Simulation summary

Within r2SCAN+rVV10, Cd2AuGaTe4 (I-42m, tetragonal) is found to have an electron DOS mass m_de of 0.051 mₑ, an effective conduction band density of states (300 K) of 2.9e+17 cm⁻³, an energy offset of the second conduction band from the first of 1.76 eV, a hole effective mass of 0.45 mₑ, a m*_DOS,h of 0.56 mₑ and a 300 K effective density of valence-band states N_V of 1.1e+19 cm⁻³. RbPCl6 (C2/c, monoclinic) was studied in r2SCAN+rVV10, where its electron DOS mass m_de equals 2.9 mₑ, its effective conduction band density of states (300 K) equals 1.2e+20 cm⁻³, its energy offset of the second conduction band from the first equals 0.00 eV, its hole effective mass equals 4.1 mₑ, its m*_DOS,h equals 4.3 mₑ and its 300 K effective density of valence-band states N_V equals 2.3e+20 cm⁻³.